First-principles data

| compound | symmetry | system | lab value | method | remark | result |
|---|---|---|---|---|---|---|
| Hf3S4Se2 | C2/m, No. 12 | 2D slab, thickness 1 layer | - | PBE+D3(BJ) | - | E_vac − E_CBM 5.06 eV |
| titanium cobalt germanide (TiCo6Ge6) | P6/mmm, No. 191 | - | - | LDA | doubtful: it includes the strain energy of another functional's geometry | E_f -0.29 eV atom⁻¹ |
| lithium gallium sulfide (LiGaS2) | Pna21, No. 33 | - | - | WC | doubtful: it includes the strain energy of another functional's geometry | E_f -1.03 eV atom⁻¹ |
| Mo4S3Te4Se | Pm | - | - | GLLB-SC | - | calculated band gap E_g 0.84 eV |
| lanthanum yttrium niobium oxide (LaYNb2O8) | C2, No. 5 | neutral niobium vacancy defect (Vac_Nb) (site 2 of 2), 24 atoms/cell | - | HSE06@PBE | - | calculated widest gap in the density of states around E_F 3.153 eV; calculated electronic gap between occupied and empty levels 2.031 eV; total spin magnetic moment of the cell 1 Bohr magnetons; highest spin moment of any atom 0.267 Bohr magnetons |
| alpha-quartz SiO2 | P3121, No. 152 | - | formation enthalpy -910.7 kJ/mol (c II, 298.15 K, crystalline form stable below 848 K) | PBE+D3 | - | E_f -2.67 eV atom⁻¹ |
| W3S4Se2 | Cm, No. 8 | 2D slab, 2 ML | - | HSE06@PBE | - | calculated E_g^dir 1.859 eV |
| hafnium vanadium oxide (Hf3VO8) | C2/m, No. 12 | - | - | PW91 | doubtful | electronic density of states near the Fermi level (within about 0.4 eV) 0.278 states/eV per atom; near-E_F spin polarization 98.54 % |